DFT results

Calculations on a C atom (in a molecule with no bond to the surface; bonded to 3 H and N; one of 4 alike) of intact adsorbed Mo(NtBu)2(NMe2)2 on (101) surface of α-cristobalite SiO2 bearing 2.4 trimethylsiloxy and 2.4 OH groups per square nanometer (adsorbed at a surface density of 0.61 × 10¹⁴ per cm²) with HSE06 ΔSCF on r2SCAN+rVV10 geometries (remark: not checked against measurements; one of several forms of this termination) yield a C 1s binding energy shift with respect to C bonded to 3 H and N in vapour-phase Mo(NtBu)2(NMe2)2 of -0.85 eV.